First-principles data

## TiSnO3 in P21/m, substitutional Nd impurity at the Sn site
r2SCAN+rVV10 with HSE06 band edges results
remark: further charges may be stable
non-4f unpaired-electron count for net charge +1: 0.00
non-4f unpaired-electron count for net charge 0: 1

## GaZnON in Pca2₁, C(N)
r2SCAN with HSE06 band edges results
emission bandwidth at 300 K for hole capture by a center of charge -1: 0.42 eV

## La₄Si₂O₇S₃ in I4₁/amd, F(O), 32i Wyckoff site with reduced coordinates (0.12, 0.11, 0.04)
r2SCAN with HSE06 band edges results
(+/-) thermodynamic transition level above the valence band edge: 3.01 eV
(+/-) thermodynamic transition level below the conduction band edge: 0.73 eV

## Pb2B2O5 in P1, Ni on Pb's site, site 1a at 0.75 0.49 0.17
r2SCAN with HSE06 band edges results
ZPL (h⁺ capture at q = -1): 3.01 eV
lattice relaxation energy for hole capture by the -1 charge state: 1.25 eV
mean phonon energy ħω for hole capture at q = -1: 39 meV
Huang–Rhys factor (lower bound) for hole capture in the -1 charge state: 32.3
classical hole capture barrier (q = -1): 0.62 eV
vertical emission energy for radiative hole capture by the -1 state: 1.76 eV

## La0.5Gd1.5O3 in Ia-3, random alloy
r2SCAN meta-GGA results
ΔH_mix: 9.7 meV atom⁻¹
interaction parameter Ω: 0.129 eV per shared site
net magnetic spin moment μ_spin: 0.00 μB per atom
crystal density: 7.16 g/cc
(V − V_Vegard)/V_Vegard: -0.1 %

## Ge, Li(Ge)
r2SCAN with HSE06 band edges results
remark: further charges may be stable
unpaired-spin count for q = -1: 0.00
unpaired-spin count for q = -2: 1
unpaired-spin count for q = -3: 0.00

## Ti₂PtSe₆ in C2/m
r2SCAN+rVV10 results
monolayer E_vac − E_VBM: 5.29 eV
monolayer EA: 5.20 eV
out-of-plane distance between a layer's outermost nuclei: 3.09 angstrom
monolayer strain on release from the crystal: 0.0 %
center-to-center distance between adjacent layers in the bulk: 6.19 angstrom
nearest atom-pair distance across the interlayer gap: 3.73 angstrom

## ordered Ba₀.₂₅Sr₀.₇₅F₂ in Pm-3m, V(F)
DD-RSH-CAM results
(+/0) thermodynamic transition level above the valence band edge: 9.82 eV
(+/0) thermodynamic transition level below the conduction band edge: 2.66 eV
(0/-) thermodynamic transition level above the valence band edge: 11.22 eV
(0/-) thermodynamic transition level below the conduction band edge: 1.26 eV

## ordered InAs₀.₈₇₅P₀.₁₂₅ in F-43m, P(As), Wyckoff 4a (0, 0, 0), at the chemical potential limit that most favors the defect
r2SCAN+rVV10 with HSE06 band edges results
midgap formation energy: 0.01 eV

## Zn₂SiO₄-III, Li(Zn)
r2SCAN with HSE06 band edges results
remark: further charges may be stable
unpaired-spin count for q = 0: 1
unpaired-spin count for q = -1: 0.00

## Ca5(AsO4)3F in P-1, (001) surface, ending in CaF over As, from the bulk band edges
HSE06 hybrid DFT results
E_vac − E_VBM: 7.35 eV

## Mg2Mo3O8 in P63mc, Mg and Mo on each other's sites, charge: 0
r2SCAN+U results
energy required to interchange two atoms on nearby lattice sites: 0.73 eV

## cubic Sc2O3 in Ia-3, Mg on Sc's site next to Mg on Sc's site
PBE0 results
remark: the host may rearrange around Mg_Sc–Mg_Sc(+1)
(+/0) thermodynamic transition level above the valence band edge: 1.06 eV

## Co₂B₂O₅ in P-1, (10-1) surface, outermost layer O, subsurface CoB
r2SCAN+U results
sphere-integrated magnetic moment of the topmost cobalt atoms: 2.51 Bohr magnetons

## InSbSe in Pm, N on Se's site, site 1a at 0.6 0 0.86
r2SCAN+rVV10 with HSE06 band edges results
(0/-) thermodynamic transition level above the valence band edge: 0.27 eV
(0/-) thermodynamic transition level below the conduction band edge: 1.09 eV

## Rh₃ErSi₂ in Imma, (101) surface, outermost layer 2 Si, subsurface ErRh₂
r2SCAN meta-GGA results
work function φ: 4.59 eV